DFT results

compound	symmetry	method	result
HfOS (hafnium oxysulfide)	#129	DFT-r2SCAN	mass density 9.30 g/cm³; formation energy ΔEcp relative to the most competing phases 56 meV atom⁻¹; E_coh 6.80 eV per atom
PbZnF₆	#148	DFT-r2SCAN	mass density 5.81 g/cm³; formation energy ΔEcp relative to the most competing phases -44 meV atom⁻¹; E_coh 3.49 eV per atom
Pd₄CuHg₂Sn	#123	DFT-r2SCAN	mass density 12.73 g/cm³; formation energy ΔEcp relative to the most competing phases 14 meV atom⁻¹; E_coh 3.36 eV per atom; electronic DOS g(EF) 0.33 per eV per atom
TlInBr₂	#166	DFT-r2SCAN	mass density 5.39 g/cm³; formation energy ΔEcp relative to the most competing phases 32 meV atom⁻¹; E_coh 2.63 eV per atom